Simulation summary

| Crystal | Symmetry | System | Theory | Remark | Result |
|---|---|---|---|---|---|
| PbRuP2 | R3m | at 4 GPa | rSCAN | - | density of states N(E) averaged over approximately EF ± 0.2 eV 0.570 states/eV per atom; mean carrier speed at the Fermi energy 5.020 10⁵ m/s |
| hexagonal ScTaSe2Te2 | P-6m2 | at the lattice parameters of ScVSe2Te2 | PBE+D3(BJ) | - | density of states N(E) averaged over approximately EF ± 0.2 eV 0.849 states/eV per atom |
| VWS2Se2 | - | free-standing 2D crystal, at the lattice parameters of NbWS2Se2 | PBE+rVV10L | doubtful: the average over energy may be far from the value at the Fermi level itself, and can even change the other way | density of states N(E) averaged over approximately EF ± 0.2 eV 0.453 states/eV per atom |
| monoclinic PtNiGeSi | Pm | +2.4% (001) biaxial strain | DFT-PBEsol | - | density of states N(E) averaged over approximately EF ± 0.2 eV 0.337 states/eV per atom |
| rock-salt LaAs | - | - | RPBE | doubtful | density of states N(E) averaged over approximately EF ± 0.2 eV 0.067 states/eV per atom |
| fluorite-type CoSi2 | Fm-3m | -1.6% (110) biaxial strain | DFT-PBE | - | density of states N(E) averaged over approximately EF ± 0.2 eV 0.329 states/eV per atom; mean carrier speed at the Fermi energy 7.584 10⁵ m/s |
| monoclinic Ta3V | P2/m | +1.6% (001) biaxial strain | DFT (LDA) | - | density of states N(E) averaged over approximately EF ± 0.2 eV 1.487 states/eV per atom |
| hexagonal CoAl | P-6m2 | - | DFT (LDA) | - | density of states N(E) averaged over approximately EF ± 0.2 eV 0.837 states/eV per atom; mean carrier speed at the Fermi energy 3.755 10⁵ m/s; spin polarization near the Fermi level 4.39 %; largest atomic spin magnetic moment 0.371 μ_B |
| TaMoS4 | - | free-standing 2D crystal, uniaxially strained in-plane by +0.5%, normal to a shortest lattice vector | PBE+SOC | - | density of states N(E) averaged over approximately EF ± 0.2 eV 0.449 states/eV per atom |
| TaSe2 | - | free-standing 2D crystal, +1.5% uniaxial strain along the shortest lattice vector | DFT-r2SCAN | - | density of states N(E) averaged over approximately EF ± 0.2 eV 0.757 states/eV per atom |
| cubic Au3Cu | Pm-3m | +1.5% (001) biaxial strain | DFT-PBE | - | density of states N(E) averaged over approximately EF ± 0.2 eV 0.259 states/eV per atom; mean carrier speed at the Fermi energy 9.163 10⁵ m/s; elastic strain energy 2.525 meV atom⁻¹; mean in-plane stress (negative in compression) 1.467 GPa |
| monoclinic SnWTe4 | P2/m | - | rev-vdW-DF2 | - | density of states N(E) averaged over approximately EF ± 0.2 eV 0.519 states/eV per atom; arithmetic mean of the Voigt and Reuss shear moduli 19.36 GPa; Hill Young's modulus EH 48.74 GPa |